[HSE06] rhombohedral GaK2SbBr6 [R3]: calculated smallest direct band-gap energy E_g,dir = 1.36 eV, calculated band gap with SOC = 1.06 eV, calculated minimum direct band gap with spin-orbit coupling = 1.07 eV
[r²SCAN] monoclinic RhCo8Fe2 [C2/m]: iron 3d density of states at the Fermi energy per eV per iron atom = 0.56, cobalt 3d density of states at the Fermi energy per eV per cobalt atom = 0.64, rhodium 4d density of states at the Fermi energy per eV per rhodium atom = 0.62
[r²SCAN] Zr2AgAu [Pmma]: modulus of rigidity (G) = 55.6 GPa, E-modulus = 146 GPa, ν = 0.31, D_calc = 10.2 g/cm^3, bulk modulus B = 127 GPa, universal anisotropy index A^U = 0.67
[r²SCAN] cubic Ir2NiSe4 [Fd-3m]: ε″ (interband, 3 eV) = 11, ε″ (interband, 5 eV) = 7.0
[r²SCAN] triclinic ZnFrBP2O8 [P-1]: average partial charge on francium by Bader partitioning = 0.94 e, average partial charge on zinc by Bader partitioning = 1.41 e, average partial charge on boron by Bader partitioning = 2.47 e, average partial charge on phosphorus by Bader partitioning = 3.89 e, average partial charge on oxygen by Bader partitioning = -1.57 e
[r²SCAN] monoclinic In2ZnAg2S5 [Cm]: stiffness coefficient c11 = 101 GPa, stiffness coefficient c12 = 38.7 GPa, stiffness coefficient c13 = 53.7 GPa, stiffness coefficient c22 = 91.4 GPa, stiffness coefficient c23 = 50.2 GPa, stiffness coefficient c33 = 81.1 GPa
[r²SCAN] tetragonal PtBa2 [P4_2/mnm]: compression modulus = 26 GPa
[r²SCAN] orthorhombic KLiSO4 (potassium lithium sulfate) [Pna2_1]: electron effective mass along c = 0.60 m0, electron m* (∥ b) = 0.61 m0, m_e* along a = 0.64 m0